An In atom (neighbours O at 2.09, 2.10, 2.15, 2.28, 2.34 and 2.40 Å; nearest metal Zn at 3.17 Å; 2.78 Å from the defect) at interstitial H (charge +1; as a hydroxyl; nearest metals Zn at 2.5 Å, Zn at 2.5 Å, In at 2.8 Å, In at 2.8 Å and Ga at 2.9 Å) in a-InGaZnO4 (low density, 5.24 g/cc) was studied in r²SCAN ΔSCF (remark: not checked against measurements; a learned potential made the glass; includes a lasting rearrangement of the glass; without the cell's charged background, about 0.2 eV higher per unit of positive charge), where its In 3d core-level shift (CLS) from the mean In binding energy in the pristine film equals 0.26 eV. An In atom (with a share of the trapped electrons; neighbours O at 2.13, 2.24, 2.27 and 2.35 Å; nearest metal Zn at 2.73 Å; 3.96 Å from the defect) at interstitial H (charge -1; as a hydroxyl; nearest metals Ga at 2.4 Å, In at 2.7 Å, In at 2.9 Å, Zn at 2.9 Å and In at 3.1 Å) in In-Ga-Zn oxide (amorphous, 2:1:1 metal atomic ratio) was studied in LAK ΔSCF on r²SCAN geometries (remark: not checked against measurements; a learned potential made the glass; the structure isn't a minimum in HSE06; it may ionize in a larger cell; metals trap two of the electrons, and in HSE06 such forms are almost never as stable as charge +1; includes a lasting rearrangement of the glass; without the cell's charged background, about 0.2 eV higher per unit of positive charge), where its In 3d core-level shift (CLS) from the mean In binding energy in the pristine film equals -0.58 eV.